Computed values

[r²SCAN] amorphous In-Zn oxide (In:Zn = 5:1), In atom (neighbours O at 2.05, 2.09, 2.15, 2.22 and 2.23 Å; nearest metal In at 3.13 Å; 3.96 Å from the defect) at an O vacancy (charge +1; the missing O was bonded to 2 In and 1 Zn; nearest metals In at 1.6 Å, Zn at 2.1 Å, In at 2.5 Å, In at 2.6 Å and Zn at 2.7 Å) (remark: a learned potential made the glass; it may ionize in a larger cell; this form is never the stable one in HSE06): net s spin on the atom (in its PAW sphere) = 0.003 electrons, net p spin on the atom (in its PAW sphere) = 0.002 electrons, net d spin on the atom (in its PAW sphere) = 0.001 electrons
[r²SCAN+rVV10 on rescaled rev-vdW-DF2 geometries] B in place of one Si atom 1.9 Å below the Si-terminated PtSi(011) surface, axes b < a < c (remark: the same calculation in rev-vdW-DF2 missed its lab check on pure metals): substitution energy (B taken from gaseous BH3 minus 3/2 H2, Si returned to solid Si) = 0.31 eV, segregation energy (from the like site 5.1 Å deep, negative if this site is favored) = -0.09 eV
[PW6B95-D3(BJ)//ωB97X-D3(BJ)] gas-phase reaction HN(CH3)2 + Si(CH3)(OSiH3)3 → CH4 + Si(OSiH3)3(N(CH3)2), second reactant: a molecular model of a methyl; surface modeled: a low-k organosilicate (remark: not checked against measurements): reaction enthalpy at 298 K = -65.6 kJ/mol
[transition-state theory on rev-vdW-DF2//r²SCAN+rVV10] a-Al₂O₃ slab with 7.2 surface OH per nm², HfCl4 adsorbed on a full inhibitor layer of ethanol (bound by EtOH + OH* → C2H5O* + H2O; 5.4 per nm²), less one molecule per cell,, 1.11 nm² cell (remark: not checked against measurements; one patch of a glass that a learned potential made; the slab has a lower form; with estimated vibrations): Arrhenius activation energy of molecular desorption (250 °C) = 1.25 eV, log10 of the rate constant of molecular desorption in s⁻¹ (150 °C) = 2.8, log10 of the rate constant of molecular desorption in s⁻¹ (250 °C) = 5.6, log10 of the rate constant of molecular desorption in s⁻¹ (350 °C) = 7.6